Formula, Space group, System, Theory, Remark, Result
a shorted capacitor of polar (Pca21) Hf0.5Zr0.5O2 (001) between Ta-ended TaN(111) electrodes, -, "8 cation planes thick, ordered alloy, rock-salt TaN strained to fit the film, abrupt single-domain model, polarization counted from cubic fluorite, with 1/2 O added and 1/2 H added for each outermost cation at its top interface, polarized toward the top interface", spin-polarized r2SCAN+rVV10 on geometries relaxed without spin, the same calculation in HSE06 missed its lab check; an electrode reconstructed, Φn (P pointing away from the interface) 0.97 eV; electron Schottky barrier height with polarization pointing toward the interface 1.31 eV; hole injection barrier at the electrode from which the polarization points away 3.64 eV; hole injection barrier at the electrode to which the polarization points 3.29 eV
SiH3CH3 adsorbed on Si-terminated tetragonal MoSi2(112) precovered with 3.6 (Cp) per nm², -, surface cell area 1.65 nm², rev-vdW-DF2, the search may have missed a lower arrangement of the layer, q_Bader(ads) -0.01 e; ΔWF on adsorption -0.03 eV; highest adsorbate normal-mode frequency (harmonic approximation) 3026 1/cm
CH₃N(CH₂)CH₃* → CH₃N(CH)CH₃* + H* on Al/Ru-terminated RuAl(110), -, -, optB88-vdW//rev-vdW-DF2, not checked against measurements, energy of reaction with all species adsorbed separately -0.34 eV
cubic Ni₃Si, Pm3̄m, "Ta-for-Si substitution (Ta_{Si}), element-rich limits at μi = μi(pure element) or where a vacancy formation energy reaches zero, other compounds neglected", optB86b-vdW on r2SCAN geometries, not checked against measurements, dissolution energy of Ta from bulk Ta (Ni-rich) -1.25 eV; dissolution energy of Ta from bulk Ta (Si-rich) 0.56 eV
GaAs (F-43m) with Sb on 3.12% of the As sites (6.9×10²⁰ cm⁻³), -, "periodic array of neutral dopants, at the undoped r2SCAN lattice, no spin-orbit coupling", LAK on r2SCAN geometries, not checked against measurements, "valence-band shift ΔEv relative to the undoped crystal, aligned at the host cores 0.047 eV; remaining spectral weight at the top of the valence band 98 %; fraction of the valence band edge state on antimony 6.1 %; change in CBM energy due to doping, with the host atom cores as reference 0.022 eV; conduction-band-edge spectral weight after doping 91 %; proportion of the CBM wavefunction residing on Sb 0.4 %"
interstitial chlorine near the interface between amorphous HfO₂ and the underlying amorphous In₃GaZn₂O₈, -, "0.3 Å deep in a-In₃GaZn₂O₈ from interface 2, 1 O + 1 Zn bonded in charge state +1, 2 Hf + 1 Zn bonded in charge state -1", hybrid DFT (HSE06), one site in one model; the defect moves or rebonds away from this site, "net spin magnetic moment in charge state -1 0.00 Bohr magnetons; Cl–Hf bond length, the shortest bond of the Cl atom, in charge state -1 2.498 Å; Q(Cl) from IAO analysis, charge state -1 -0.27 e"
Ga7AlAs8, F-43m, "interstitial C, an ordered alloy", r2SCAN with HSE06 band edges, "a lower state may be missing; spin-orbit coupling matters here, and is left out", trap level Et − Ev (+/0) 0.28 eV; trap depth Ec − Et (+/0) 1.21 eV; trap level Et − Ev (0/-) 0.98 eV; trap depth Ec − Et (0/-) 0.51 eV
cubic CaO, Fm3̄m, [111] tensile deformation with full transverse and shear relaxation, DFT (r2SCAN), past the first instability in r2SCAN, length of the most stretched Ca–O bond at 35% tensile strain 2.705 Å; length of the most stretched Ca–O bond at 37.5% tensile strain 2.736 Å; length of the most stretched Ca–O bond at 40% tensile strain 2.768 Å; length of the most stretched Ca–O bond at 42.5% tensile strain 2.800 Å; length of the most stretched Ca–O bond at 45% tensile strain 2.834 Å; length of the most stretched Ca–O bond at 47.5% tensile strain 2.867 Å
"adsorbed CH₃CH₂I on Ru(0001) bearing 1.3 preadsorbed 1,5-cyclooctadiene (cod) molecules per nm²", -, "1.59 nm² cell, cod: 1,5-cyclooctadiene", rev-vdW-DF2, -, smallest bond length between I of the adsorbate and Ru of the surface 2.70 Å; largest C-H bond length inside the adsorbate 1.11 Å; C–C bond distance in the adsorbate 1.50 Å; d(C–I) in the adsorbate 2.31 Å
(110) surface of GaAs with one OH group bound to each outermost gallium atom and one hydrogen atom to each outermost arsenic atom, -, "F atom (in F5W; bonded to W; F-W 1.87 Å) of the adsorbed product of the step O-H* + WF6 → O-WF5* + HF, 0.74 nm⁻² coverage", r2SCAN ΔSCF on r2SCAN+rVV10 geometries, "not checked against measurements; the surface is metastable, as it has a lower form; the product may have lower forms; less sure, as electrons probably drifted into a level that the hole pulls down", "F 1s binding energy shift relative to F bonded to W in gas-phase WF₆ -3.68 eV; F 1s core-level shift minus its initial-state part, relative to F bonded to W in gas-phase WF₆ -1.60 eV"
monoclinic ZrO₂, P2₁/c, "defect pair of a N-for-O substitution and a Ga-for-Zr substitution (N_{O}–Ga_{Zr}), charge +3, spin 1/2, on the O site with 3 Zr at a mean 2.09 Å, about C1 symmetry, nucleus: O with 1 Ga at 1.91 Å and 3 Zr at 2.21 to 2.29 Å, 2.72 Å from the atom with the most spin", hybrid DFT (HSE06), -, isotropic hyperfine interaction with the oxygen-17 nucleus -2.29 MHz; ¹⁷O dipolar hyperfine coupling T (A∥ = a_iso + 2T) -2.37 MHz; ¹⁷O CQ -2.17 MHz; ηQ 0.37; N↑ − N↓ in the atom's Voronoi cell 0.013 electrons; site-projected net spin of p character (PAW sphere) 0.010 electrons
wurtzite AlN with 33.3% Y on the cation sublattice, -, "(0001) film, +1% biaxial strain, Al₃₂Y₁₆N₄₈ SQS cell, homogeneous polarization switching via the h-BN-like structure", DFT (LDA), -, Ps = ΔP/2 along the c axis 99.2 μC/cm2
intact Hf–O bond close to the HfO₂/GaN(0001) interface, -, "1.4 Å into the amorphous HfO2 from interface 1, the Ga face, (0001), of GaN against HfO2, total charge 0, reaction: among the atoms of Hf-O + H2, a step that breaks H-H and forms O-H, Hf-H and Hf-H", RPBE, one path at one site in one model; a more direct path may be much lower; not checked against measurements, forward reaction barrier 0.95 eV; ETS − EFS 1.00 eV
the gas-phase dissociative ionization e⁻ + SnH2(NMe2)2 → SnH2(NMe2)⁺ + NMe2 + 2 e⁻, -, -, CCSD(T)//ωB97X-D3(BJ), not checked against measurements, 0 K thermochemical threshold energy 9.15 eV
amorphous 2:3:1 indium-gallium-zinc oxide, -, "O atom (bonded to 2 In and 2 Ga; 3.85 Å from the defect) at interstitial H (charge +1; as a hydroxyl; nearest metals Ga at 2.4 Å, Ga at 2.5 Å, In at 2.7 Å, Ga at 2.9 Å and Ga at 3.0 Å)", HSE06 on r2SCAN geometries, such values missed their lab check; a learned potential made the glass, ¹⁷O NMR quadrupolar coupling parameter C_Q 1.93 MHz
"near-interface V_O at Si(001)/SiO₂, interface model 3", -, "0.9 Å into the Si from interface 1, total charge 0, reaction: Si-Si + H2O → Si-OH + H-Si", RPBE + transition-state theory with a kT/h prefactor, one path at one site in one model; the bonds that change differ from those named; not checked against measurements, log10(k_rev/s⁻¹) with zero-point energy correction at 125 °C -3.5; log10(k_rev/s⁻¹) with zero-point energy correction at 400 °C 3.4
amorphous In-Ga-Zn oxide (In:Ga:Zn = 5:1:6), -, "Zn atom (with a share of the trapped electrons; neighbours O at 1.94, 1.95 and 2.03 Å; nearest metal In at 2.50 Å; 3.86 Å from the defect) at an O vacancy holding one H (charge -1; as H on metal; the missing O was bonded to 3 In and 1 Zn; nearest metals Zn at 1.7 Å, In at 1.9 Å, In at 2.7 Å, Zn at 3.1 Å and In at 3.2 Å)", LAK ΔSCF on r2SCAN geometries, "not checked against measurements; a learned potential made the glass; metals trap two of the electrons, and in HSE06 such forms are almost never as stable as charge +1; without the cell's charged background, about 0.2 eV higher per unit of positive charge", Zn 2p BE shift vs. mean Zn BE of the defect-free film 0.07 eV
CdTe (F-43m) at a substitutional Na doping level of 9.0×10²⁰ cm⁻³ (Cd-site dopant fraction x = 6.25%), -, "regular array of uncharged dopant atoms, r2SCAN+rVV10-optimized cell of the undoped host, spin-orbit effects omitted", TASK on r2SCAN geometries, not checked against measurements, "E_VBM − EF (pristine host, rigid bands, equal hole concentration) 0.199 eV; DOS at the Fermi level in the rigid-band approximation (undoped host, same hole density) 7.1e+21 per eV per cm³"
OsAl, Pm-3m, Y on Al's site, optB86b-vdW on r2SCAN geometries, not checked against measurements, heat of solution of yttrium (references: bulk Y and bulk Al) 1.80 eV
"free-standing La₂O₃ (112̄0) thin film of 7 cation layers (hexagonal, P-3m1)", -, "orientation given in the axes of a 3.9 × 3.9 × 6.1 Å cell, both faces clean", one-shot HSE06 on r2SCAN+rVV10 orbitals and geometries, not checked against measurements; the k-mesh can miss a band edge, E_vac − E_CBM(bulk) averaged over both faces -0.33 eV
gas-phase ion-pair formation e⁻ + SbH2(NHtBu) → SbH2⁻ + NHtBu⁺ (rearranged) + e⁻, -, -, PBE0-D3(BJ)//ωB97X-D3(BJ), not checked against measurements, 0 K thermochemical threshold energy 5.89 eV
uncovered (111) face of rhodium, -, "loss peak (mostly the O-C stretch of CH3 bonded to O) in the infrared difference spectrum (after less before, reacting groups only, field normal to the surface, 20 cm-1 line width) of the step OMe* + H* → MeOH (earlier: MeOH dissociates at a bond to H), cell area 1.0 nm²", r2SCAN+rVV10, such values missed their lab check in r2SCAN+rVV10; the product may have lower forms, band position (harmonic approximation) 1014 1/cm
α-Al₂O₃, R3̄c, "defect pair of H in an interstitial position and a Ga-for-Al substitution (Hᵢ–Ga_{Al}), spin magnetic moments of 1 and 0 μB in charge states 0 and -1, respectively", DD-r2SCAN, one charge is never the lowest (negative U); such values missed their lab check, emission FWHM at 0 K for electron capture in charge state 0 0.83 eV; FWHM at 0 K of the luminescence from hole capture by a centre of charge -1 0.80 eV
hexagonal GeO₂, -, P-for-O substitution (P_{O}), DD-RSH-CAM, -, "shortest P–O bond length, q = +7 1.51 Å; P dopant offset from the lattice site at q = +7 2.78 Å; shortest P–O bond length, q = +6 1.50 Å; P dopant offset from the lattice site at q = +6 2.87 Å; P dopant offset from the lattice site at q = +3 1.96 Å"
hexagonal IrAl₃, P6₃/mmc, "mode I cleavage on (0001), Na₃As-type structure, cleaved across a 1.24 Å interplanar gap, Al-terminated on both faces", DFT (r2SCAN), -, bonds cut per unit area of the cleavage plane 31.7 per nm²; elastic stiffness C′_33 (x′_3 along the plane normal) 368 GPa
N(CH3)3 adsorbed on Al/Cu-terminated η2-CuAl(001) (axes b < c < a), -, -, detailed balance with unit sticking on optB88-vdW//rev-vdW-DF2, the same calculation in rev-vdW-DF2 missed its lab check on binding energies, "desorption rate constant at 200 °C, log10(k/s⁻¹) 3.9; desorption rate constant at 300 °C, log10(k/s⁻¹) 6.1; desorption rate constant at 400 °C, log10(k/s⁻¹) 7.7"
amorphous In-Ga oxide (In:Ga = 1:5), -, "O atom (bonded to 1 In and 2 Ga; 2.77 Å from the defect) at an O vacancy holding one H (charge -1; as H on metal; the missing O was bonded to 3 Ga; nearest metals Ga at 1.8 Å, Ga at 1.8 Å, Ga at 2.6 Å, Ga at 3.4 Å and Ga at 3.5 Å)", DFT (r2SCAN), "such values missed their lab check; a learned potential made the glass; metals trap two of the electrons, and in HSE06 such forms are almost never as stable as charge +1; includes a lasting rearrangement of the glass", ¹⁷O NMR quadrupolar coupling parameter C_Q -3.32 MHz; asymmetry parameter η of the electric field gradient tensor 0.74
Ga₂O₃ in the amorphous phase, -, "O atom (bonded to 3 Ga; 2.11 Å from the defect) at interstitial H (charge +1; as a hydroxyl; nearest metals Ga at 2.4 Å, Ga at 2.5 Å, Ga at 2.7 Å, Ga at 3.0 Å and Ga at 3.5 Å)", DFT (r2SCAN), such values missed their lab check; a learned potential made the glass; includes a lasting rearrangement of the glass, ¹⁷O NMR quadrupolar coupling parameter C_Q -4.07 MHz; asymmetry parameter η of the electric field gradient tensor 0.54
amorphous In-Ga-Zn oxide (In:Ga:Zn = 1:1:2), -, "Zn atom (bonded to 4 O at 1.94 to 2.08 Å), defect-free, quenched sample 7", r2SCAN with semicore states, such values missed their lab check; a learned potential made the glass, ⁶⁷Zn quadrupolar coupling constant C_Q 35.6 MHz
interfacial Ge dangling bond (Si₂Ge back-bonds) at SiO₂ on unstrained Si₀.₅Ge₀.₅(001), -, "0.5 Å into the Si0.5Ge0.5 from interface 2, total charge +1, reaction: Ge-H + H in a bond of the channel → bare Ge + H2", HSE06 + transition-state theory with a kT/h prefactor, one path at one site in one model; this method missed its lab check, log10(k_rev/s⁻¹) with zero-point energy correction at 125 °C 5.2; log10(k_rev/s⁻¹) with zero-point energy correction at 400 °C 8.6
bulk solid NiF₂, P42/mnm, etch reaction NiF2(s) + H2(g) → NiHF(g) + HF(g), ωB97M-V//r2SCAN+rVV10, only r2SCAN+rVV10 has a lab check's verdict; a structure isn't fully relaxed, overall reaction energy per atom removed 4.33 eV
WOF₄(ads) on Si-terminated t-WSi₂(112) (I precoverage = 5.6 nm⁻²), -, surface cell area 1.24 nm², rev-vdW-DF2, this method missed its lab check on clean surfaces; the surface itself rearranges; the layer has a lower arrangement that the search missed; may include a further rebuilding of the surface; it binds differently on the clean surface, adsorption energy penalty vs. the clean surface (positive = weaker binding) 0.15 eV